Simulation summary

1. monoclinic ordered Ge<sub>0.25</sub>Si<sub>0.75</sub> [Cm], under biaxial strain of -1% in the (001) plane: HSE06@PBE calculated E<sub>g</sub>^dir 1.199 eV
2. SbNiO3 [R-3c]: MACE-MPA-0 (machine-learned potential) (remark: doubtful: it relaxed to a cell whose proportions differ from the given one's by over 8%) bulk modulus K 145 GPa
3. tetragonal Ni<sub>3</sub>Pd<sub>3</sub>FeMn [P-4m2], +1% uniaxial deformation along [110]: PBE a-axis length 3.750 angstrom, c-axis lattice parameter 7.503 angstrom, crystal density 9.538 g/cm^3, mean nearest-neighbour distance 2.624 angstrom, minimum first-shell distance around Ni 2.614 angstrom, maximum first-shell Ni–neighbour separation r<sub>max</sub> 2.677 angstrom
4. trigonal HfTi<sub>2</sub>CN<sub>2</sub> [P3m1], under biaxial strain of -1.5% in the (11-20) plane: PBEsol a-axis length 3.054 angstrom, c-axis lattice parameter 7.373 angstrom, crystal density 8.659 g/cm^3, mean nearest-neighbour distance 2.121 angstrom, minimum first-shell distance around C 2.121 angstrom, maximum first-shell C–neighbour separation r<sub>max</sub> 2.210 angstrom
5. B27 iron monoboride, under biaxial strain of -1% in the (001) plane: PBE maximum first-shell B–neighbour separation r<sub>max</sub> 1.784 angstrom, strain perpendicular to the (001) plane 0.808 %
6. cubic TiO<sub>2</sub> (titanium dioxide) [Fd-3m]: r²SCAN (remark: doubtful: it includes the strain energy of another functional's geometry) formation enthalpy -3.2 eV atom⁻¹; vs observed: TiO2 (phase not stated): formation enthalpy -939.7 kJ/mol (298.15 K)
7. monoclinic PtCoSi<sub>2</sub> [P2<sub>1</sub>]: PBE D(E) averaged from about 0.2 eV below to about 0.2 eV above E<sub>F</sub> 0.399 states/eV per atom
8. orthorhombic Zn<sub>2</sub>CdO<sub>3</sub> [Imm2]: PBEsol cell volume per atom 13 Å³/atom
9. LiIn3 [P63/mmc]: PBE (remark: doubtful) D(E) averaged from about 0.2 eV below to about 0.2 eV above E<sub>F</sub> 0.369 states/eV per atom
10. HfTa2C3 [P21/m]: PBE (remark: doubtful: it includes the strain energy of another functional's geometry) relative energy vs. P2/m ordering -10.11 meV atom⁻¹
11. Pb3HfTi2O9 [Cmmm]: r²SCAN cell volume per atom 13 Å³/atom
12. orthorhombic PtSi<sub>2</sub>C<sub>2</sub>Sn [Imm2], +2% uniaxial deformation along [100]: PET-OMat-S (machine-learned potential) cell volume per atom 15 Å³/atom
13. wurtzite magnesium telluride, +0.8% uniaxial deformation along [0001]: PBE minimum optical phonon frequency ω<sub>min</sub> at the Γ point (imaginary modes negative) 39.67 cm^-1, direction-averaged optical dielectric constant 5.540, isotropically averaged refractive index n(λ → ∞) 2.354, double refraction (n<sub>e</sub> − n<sub>o</sub>) 0.025
14. manganese titanate-II, (0001) biaxial strain, ε<sub>∥</sub> = +3%, ε<sub>⊥</sub> = 0: r²SCAN (remark: doubtful) directionally averaged hole effective mass (harmonic mean) 4.789 m₀
15. cubic AlFe<sub>3</sub>Ge [Pm-3m]: PBEsol crystal density 5.686 g/cm^3, mean nearest-neighbour distance 2.313 angstrom, a-axis length 4.273 angstrom, avg. NN distance at the Ge site (6 neighbors) 2.136 angstrom
16. trigonal ZnCd<sub>2</sub>S<sub>3</sub> [P3m1]: PBE cell volume per atom 24 Å³/atom
17. rhombohedral ZnY<sub>2</sub>O<sub>4</sub> [R3m], under biaxial strain of -4.5% in the (11-20) plane: PBE electron effective mass 0.41 m₀
18. monoclinic CrAg<sub>2</sub>Cs<sub>2</sub>O<sub>4</sub> [C2/m]: PBE+U total magnetic moment per atom 0.2 μB/atom
19. rocksalt tin arsenide [Fm-3m]: PBEsol a-axis length 5.709 angstrom, crystal density 6.913 g/cm^3, mean nearest-neighbour distance 2.854 angstrom; vs observed: a = 5.725 Å (rock salt)
20. monoclinic hafnium niobium titanium oxide (HfNbTi2O8) [Cm, monoclinic]: SevenNet-l3i5 (machine-learned potential) Hill-averaged shear modulus G<sub>H</sub> 41.77 GPa, polycrystalline Young's modulus (Hill) 115.5 GPa, ν<sub>VRH</sub> 0.382, longitudinal wave velocity of the polycrystalline aggregate 6.561 km s⁻¹, S-wave velocity of the polycrystalline material 2.867 km s⁻¹, θ<sub>D</sub>^el 405.0 K
21. monoclinic ordered Rb<sub>0.5</sub>Li<sub>0.5</sub>F [C2/c], uniaxial [100] strain of +2%, laterally clamped: PBEsol elastic strain energy 1.168 meV atom⁻¹, σ<sub>uniaxial</sub> (tensile > 0) 1.196 GPa
22. MnP-type NiSi [Pnma], -1% uniaxial strain along [010]: PBEsol maximum first-shell Ni–neighbour separation r<sub>max</sub> 2.673 angstrom, mean strain normal to the load axis 0.425 %
23. monoclinic CrMo<sub>3</sub>N<sub>4</sub> [C2/m], at a pressure of 5 GPa: PBEsol D(E) averaged from about 0.4 eV below to about 0.4 eV above E<sub>F</sub> 0.532 states/eV per atom, maximum spin magnetic moment on a single atom 0.870 μB
24. trigonal GeSi<sub>5</sub> [P3m1], under biaxial strain of +2.25% in the (0001) plane: LDA elastic strain energy 13.17 meV atom⁻¹, direction-averaged in-plane stress σ<sub>ip</sub> (positive for tension) 4.513 GPa